AlB$_{2}$N$_{3}$ [#156], -0.5% uniaxial deformation along [11$\bar{2}$0] by r2SCAN meta-GGA (remark: doubtful: a label or description may not fit the structure that was computed) -> longest distance from N to its first shell of neighbours 1.682 Å
FeNi$_{2}$Te$_{4}$ [#12], ε$_{biax}$ = +2% in the (001) plane by DFT (PBEsol) -> lowest optical phonon at the zone centre (negative if imaginary) 53.85 cm⁻¹